Simulation summary

KSn2I5 in No. 69, Sn-site Al, 1 in 8 by LAK => net spin magnetization integrated over the cell 1 μ_B, max. atomic spin moment ms 0.239 μ_B